DFT results

Crystal & System & Theory & S − ΣS(free reactants) at 298 K, 1 bar [J/(mol K)] & sum of Hirshfeld charges on the atoms of the first reactant [e] \\
\hline
reactant complex of the gas-phase oxidative addition Ir(C2H4)Cp + H2O → IrH(C2H4)Cp(OH) & 2S+1 = 1 & ωB97X-D3(BJ) & -148.3 & -0.21 \\